Simulation summary

HSE06 gives Mg4S2SeTe (space group No. 123) an onset energy of strong light absorption (abs. coeff. 10/μm) of 4.348 eV, a spectral reflectance at 589 nm of 18.79 %, a real refractive index (589 nm) of 2.530, an extinction coefficient at 589 nm of 0.000, a real refractive index (193 nm) of 2.617 and an extinction coefficient at 193 nm of 2.413. HSE06 gives NiYO2 (space group No. 123) (lattice parameters set to LaNiO2 values) (remark: doubtful) a net spin moment of 0.24 μ_B/atom. r²SCAN gives GaFe (space group No. 221) (remark: doubtful) a crystal density of 8.240 g/cm³. PBEsol gives chalcopyrite CuGaS2 (space group I-42d) (-2% uniaxial strain along [110]) a CBM effective mass of 0.12 m_e. As measured, unstrained CuGaS2 (I-42d) has an electron mass of 0.13 m_e (phase-shift-difference).